Calculated properties

| Formula | Symmetry | Case | Method | Remark | Principal ²⁹Si hyperfine value (smallest in size) [MHz] | Principal ²⁹Si hyperfine value (middle in size) [MHz] | Principal ²⁹Si hyperfine value (largest in size) [MHz] |
|---|---|---|---|---|---|---|---|
| 4H-SiC | P63mc | Al on Si's site next to Si on C's site, 4H polytype, charge 0, spin 1/2, on the quasi-cubic site of C and the quasi-cubic site of Si, about C3v symmetry, nucleus: Si with 4 C at 1.87 to 1.92 Å, 4.73 Å from the atom with the most spin, mean of 3 alike | hybrid DFT (HSE06) | the isotropic part lacks core polarization | -8.35 | -8.54 | -15.8 |